Computed values

Calculations on SiPN3 [Cc] (at 600 K) with r2SCAN meta-GGA yield a cubic anharmonicity of the forces at classical thermal amplitudes as a percentage of the harmonic term of 15, a percentage contribution of four-phonon processes to the scattering of heat-carrying phonons of 8 and a coherences' conductivity κ$_C$ as a percentage of total lattice thermal conductivity of 2.

Calculations on YIn(BO$_3$)$_2$ [R-3] (at 300 K) with r2SCAN meta-GGA yield a cubic anharmonicity of the forces at classical thermal amplitudes as a percentage of the harmonic term of 14, a percentage contribution of four-phonon processes to the scattering of heat-carrying phonons of 5 and a coherences' conductivity κ$_C$ as a percentage of total lattice thermal conductivity of 3.

Calculations on MnGaIrO$_6$ [C2/c] (at 300 K) with r2SCAN+U yield a cubic anharmonicity of the forces at classical thermal amplitudes as a percentage of the harmonic term of 15, a percentage contribution of four-phonon processes to the scattering of heat-carrying phonons of 4 and a coherences' conductivity κ$_C$ as a percentage of total lattice thermal conductivity of 3.

With r2SCAN meta-GGA, we obtain for La$_2$MoO$_6$ [P2$_1$/c] (at 300 K) a cubic anharmonicity of the forces at classical thermal amplitudes as a percentage of the harmonic term of 16, a percentage contribution of four-phonon processes to the scattering of heat-carrying phonons of 10 and a coherences' conductivity κ$_C$ as a percentage of total lattice thermal conductivity of 25.

Calculations on MgCd$_2$Te$_3$ [Cc] (at 300 K) with r2SCAN+rVV10 yield a cubic anharmonicity of the forces at classical thermal amplitudes as a percentage of the harmonic term of 24 and a percentage contribution of four-phonon processes to the scattering of heat-carrying phonons of 27.

Calculations on CsSbO2 [C2/c] (at 300 K) with r2SCAN meta-GGA yield a cubic anharmonicity of the forces at classical thermal amplitudes as a percentage of the harmonic term of 19, a percentage contribution of four-phonon processes to the scattering of heat-carrying phonons of 24 and a coherences' conductivity κ$_C$ as a percentage of total lattice thermal conductivity of 10.

With r2SCAN+rVV10, we obtain for tellurium (Te) [R-3] (at 300 K) a cubic anharmonicity of the forces at classical thermal amplitudes as a percentage of the harmonic term of 21, a percentage contribution of four-phonon processes to the scattering of heat-carrying phonons of 9 and a coherences' conductivity κ$_C$ as a percentage of total lattice thermal conductivity of 7.

Calculations on NbSiO$_4$ [I4$_1$/amd] (at 300 K) with r2SCAN meta-GGA yield a cubic anharmonicity of the forces at classical thermal amplitudes as a percentage of the harmonic term of 12, a percentage contribution of four-phonon processes to the scattering of heat-carrying phonons of 5 and a coherences' conductivity κ$_C$ as a percentage of total lattice thermal conductivity of 2.

Calculations on alpha-manganese dioxide (at 600 K) with r2SCAN+U yield a cubic anharmonicity of the forces at classical thermal amplitudes as a percentage of the harmonic term of 18, a percentage contribution of four-phonon processes to the scattering of heat-carrying phonons of 6 and a coherences' conductivity κ$_C$ as a percentage of total lattice thermal conductivity of 2.

With r2SCAN+rVV10, we obtain for Sr$_2$SiSe$_4$ [Ama2] (at 300 K) a cubic anharmonicity of the forces at classical thermal amplitudes as a percentage of the harmonic term of 18, a percentage contribution of four-phonon processes to the scattering of heat-carrying phonons of 16 and a coherences' conductivity κ$_C$ as a percentage of total lattice thermal conductivity of 26.

With r2SCAN meta-GGA, we obtain for Y3(SeO3)4F [P63] (at 300 K) a cubic anharmonicity of the forces at classical thermal amplitudes as a percentage of the harmonic term of 15, a percentage contribution of four-phonon processes to the scattering of heat-carrying phonons of 25 and a coherences' conductivity κ$_C$ as a percentage of total lattice thermal conductivity of 39.

With r2SCAN+rVV10, we obtain for BaIn$_2$Te$_4$ [P4/nbm] (at 600 K) a cubic anharmonicity of the forces at classical thermal amplitudes as a percentage of the harmonic term of 29, a percentage contribution of four-phonon processes to the scattering of heat-carrying phonons of 16 and a coherences' conductivity κ$_C$ as a percentage of total lattice thermal conductivity of 12.

With r2SCAN+rVV10, we obtain for molybdenum ditelluride (MoTe$_2$) [P2$_1$/m] (at 300 K) a cubic anharmonicity of the forces at classical thermal amplitudes as a percentage of the harmonic term of 15, a percentage contribution of four-phonon processes to the scattering of heat-carrying phonons of 3 and a coherences' conductivity κ$_C$ as a percentage of total lattice thermal conductivity of 1.

With r2SCAN meta-GGA, we obtain for Ce$_3$CuSiS$_7$ [P6$_3$] (at 300 K) a cubic anharmonicity of the forces at classical thermal amplitudes as a percentage of the harmonic term of 17, a percentage contribution of four-phonon processes to the scattering of heat-carrying phonons of 4 and a coherences' conductivity κ$_C$ as a percentage of total lattice thermal conductivity of 7.

With r2SCAN meta-GGA, we obtain for Zn$_2$AlAsO$_6$ [C2/c] (at 600 K) a cubic anharmonicity of the forces at classical thermal amplitudes as a percentage of the harmonic term of 19, a percentage contribution of four-phonon processes to the scattering of heat-carrying phonons of 9 and a coherences' conductivity κ$_C$ as a percentage of total lattice thermal conductivity of 12.

Calculations on KLaSiSe$_4$ [P2$_1$] (at 300 K) with r2SCAN+rVV10 yield a cubic anharmonicity of the forces at classical thermal amplitudes as a percentage of the harmonic term of 19, a percentage contribution of four-phonon processes to the scattering of heat-carrying phonons of 10 and a coherences' conductivity κ$_C$ as a percentage of total lattice thermal conductivity of 21.